First-principles data

bare Pnma-NiSi(010) (shortest cell edge along b), surface Ni atom (bonded to 4 Si, and to N of the adsorbate; 0.4 Å above the adsorbate-free surface's top heavy atom) beside intact adsorbed Ta(NMe2)5, coverage 0.44 per nm² / r2SCAN ΔSCF on r2SCAN+rVV10 geometries (remark: its lab check passed, but had no case like this; the thin slab distorts; the surface is metastable, as it has a lower form; at best metastable, as a reacted form is lower) / Ni 2p3/2 core-level shift with respect to the substrate line -0.80 eV / initial-state contribution to the Ni 2p3/2 core-level shift relative to the substrate peak -0.74 eV / Ni 2p3/2 final-state shift vs. the substrate line -0.06 eV